Calculations on Mn2CoAl [F-43m, #216] ((110) biaxial strain, ε_∥ = +1.5%, ε_⊥ = 0) with N12 (remark: doubtful) yield a maximum atom-resolved spin moment of 2.223 μB, a ΔE vs. the undeformed cell of 7.104 meV atom⁻¹ and an average in-plane stress (tensile positive) of 6.856 GPa.
With LDA, we obtain for Ba2IrScO6 [Fm-3m, #225] (remark: doubtful: a missing or small moment may come from starting with too little spin, or none) a maximum atom-resolved spin moment of 0.000 μB.
With PBEsol, we obtain for RbNdS2 [R-3m] a maximum atom-resolved spin moment of 2.890 μB.
Calculations on HfZrMoTiO8 [P222] (+1.6% uniaxial strain along [010], other dimensions held) with PBEsol yield a maximum atom-resolved spin moment of 1.101 μB, a ΔE vs. the undeformed cell of 2.903 meV atom⁻¹ and an applied uniaxial stress (σ > 0 for tension) of 5.403 GPa.
Calculations on LiEuBi [P6_3/mmc, #194] (lattice parameters set to LiBaBi values) with MGGAC yield a maximum atom-resolved spin moment of 6.656 μB.
Calculations on NiBiF5 [C2/c, #15] (spin-parallel state) with BEEF-vdW yield a maximum atom-resolved spin moment of 1.704 μB.
With PBEsol, we obtain for Y2MnS4 [Cmc2_1, #36] (antiferromagnetic order between adjacent (001) planes) a maximum atom-resolved spin moment of 4.090 μB and a total energy relative to the ferromagnetically initialized calculation of -9.20 meV per Mn atom.
With r2SCAN, we obtain for Cu2CoCl4 [I-42m, #121] a maximum atom-resolved spin moment of 2.487 μB.
With PBEsol, we obtain for Ba2UCuO6 [I4/m, #87] a maximum atom-resolved spin moment of 0.554 μB.
Calculations on C12H12Br2Cl2CuN2 [P-1, #2] (+3% isotropic strain within the (001) plane) with HSE06+D3 yield a maximum atom-resolved spin moment of 0.584 μB.
Calculations on NiCO5 [P1, #1] (up-up-down-down spin configuration) with LDA+U yield a maximum atom-resolved spin moment of 1.457 μB and a total energy relative to the ferromagnetically initialised calculation of 0.744 meV per Ni atom.
With LDA+U, we obtain for RbCrSnSe4 [P1] (P1 order with 67% unlike pairs) a maximum atom-resolved spin moment of 3.325 μB.